[PET-OMat-S (machine-learned potential)] trigonal Sn2Nb2S7Se (#156), neutral sulfur vacancy (VS) (site 6 of 7), 36-atom supercell, referenced to the pure elements (remark: doubtful: it includes the strain energy of another functional's geometry): formation energy E_f = 2.1 eV
[GGA-PBEsol] tetragonal Rh-Ni-Al compound RhNi4Al5 (#123), (110)-oriented surface, 8.2 Å thick film: surface energy = 1.8 J/m2
[LDA] monoclinic Ag-Cu compound Ag5Cu3 (#8): DOS within ~0.4 eV of EF = 0.287 states/eV per atom
[r²SCAN] tetragonal yttrium platinum copper germanide (Y2Pt4CuGe3) (#115), neutral interstitial platinum (Pt_i), 30-atom simulation cell: DOS within ~0.4 eV of EF = 0.397 states/eV per atom
[HSE] orthorhombic Ta-W-Mo compound TaW2Mo (#71), (010)-oriented surface, 6.7 Å thick film (remark: doubtful: it includes the strain energy of another functional's geometry): surface energy = 3.6 J/m2
[GGA-PBEsol] LaCrB4 (Cmmm): V/N = 11 Å^3/atom
[optB88-vdW] tetragonal La-Rh-In compound La2Rh2In (#127), (100)-oriented surface, 11.4 Å thick film: computed band gap Eg = 0.0 eV
[TPSSh] trigonal Cd4Mg2SeTe5 (#156), substitutional iodine on the tellurium site (ITe) (site 1 of 5), on 1 of 15 sublattice sites: computed maximum gap around the Fermi energy = 0.923 eV, computed E_LUMO − E_HOMO = 0.000 eV
[PBEsol0] tetragonal scandium silver selenide (ScAgSe2) (#113): computed maximum gap around the Fermi energy = 2.008 eV, computed E_LUMO − E_HOMO = 2.008 eV
[PET-OMAD-S (machine-learned potential)] orthorhombic Ca-Ga-Al compound CaGaAl2 (#62): polycrystalline shear modulus in the Voigt-Reuss-Hill approximation = 34.22 GPa, E_VRH = 83.10 GPa, ν (Hill average) = 0.214, longitudinal acoustic velocity (polycrystalline average) = 5.422 km/s, S-wave velocity of the polycrystalline material = 3.269 km/s, Debye temperature (elastic) = 388.6 K
[SOGGA] tetragonal cesium magnesium cadmium phosphide (Cs2MgCdP2) (#115), substitutional silver on the cadmium site (AgCd), on 1 of 8 sublattice sites: substitution energy = 0.9 eV
[PET-OMat-S (machine-learned potential)] triclinic hafnium cobalt tin antimonide (Hf4Co2SnSb) (#2): formation energy from the elements = -0.4 eV/atom
[r²SCAN+D3(BJ)-ATM] orthorhombic Na3POS3 (#36), neutral interstitial hydrogen (H_i), 32-atom simulation cell: total magnetization of the cell = 1 μB, maximum site-projected spin moment = 0.128 μB
[r²SCAN+D3(BJ)-ATM] orthorhombic calcium aluminum silicide (Ca2AlSi) (#38): DOS within ~0.2 eV of EF = 0.298 states/eV per atom, mean Fermi velocity ⟨vF⟩ = 4.465 10⁵ m/s
[GGA-PBEsol] tetragonal cerium telluride (CeTe2) (#129): unit-cell edge length a = 4.443 Å, c lattice constant = 8.871 Å; vs experiment: a = 4.52, c = 9.12 Å (Cu2Sb type)
[HLE17] MgScInS4 (Imma), Sb substituting for S (next to 1 In, 2 Mg and 1 Sc), 1 in 16: computed maximum gap around the Fermi energy = 0.310 eV, computed E_LUMO − E_HOMO = 0.000 eV